With r2SCAN+rVV10, we obtain for Pnma GeS(100) on I-42d CuBS2(110) a work of separation of 0.34 J/m², a shortest distance across of 3.29 Å and an interface dipole of 0.12 eV. With r2SCAN+rVV10, we obtain for DyH$_2$(111) [Fm$\bar{3}$m] on a Cu$_3$Sn(100) [Pmmn] substrate a work of separation of 1.75 J/m², a shortest distance across of 1.78 Å and a contact potential of -1.79 eV. With r2SCAN+rVV10, we obtain for the interface between Ru(0001) and Sr$_2$TiO$_4$(001) (remark: the interface didn't stay intact; this method failed a lab check: a work of adhesion's change between two substrates) a work of separation of 1.00 J/m², a work of adhesion (at most twice the metal's surface energy) of 1.00 J/m² and a contact angle of 134 degrees. With r2SCAN+rVV10, we obtain for the interface between Cu(001) and GaN(10$\bar{1}$0) (remark: this method failed its lab check) a work of separation of 2.14 J/m², a work of adhesion (at most twice the metal's surface energy) of 2.14 J/m² and a contact angle of 87 degrees. Calculations on Fm-3m PtIn2(111) on Pm-3m MgAg(111) with r2SCAN+rVV10 yield a work of separation of 2.29 J/m², a shortest distance across of 2.77 Å and a contact potential of 0.24 eV. Calculations on ZrN(100) [Fm$\bar{3}$m] on a TaNi$_2$(112) [I4/mmm] substrate with r2SCAN+rVV10 yield a work of separation of 4.19 J/m², a shortest distance across of 2.02 Å and a contact potential of -1.80 eV.